Calculated properties

When RbO2F2 (C2/m, No. 12) is calculated with DFT (PBEsol), the formation energy is -1.1 eV per atom.

When LiSnS2 (R-3m, No. 166) is calculated with r2SCAN+SOC (remark: doubtful: it includes the strain energy of another functional's geometry), the formation energy is -0.8 eV per atom.

When PbSn3Te2Se2 (Cmmm, No. 65) is calculated with PET-OMAD-S (machine-learned potential), the formation energy is -0.4 eV per atom.

When CdSnAsSb (I212121) is calculated with DFT (PBEsol), the formation energy is 0.0 eV per atom.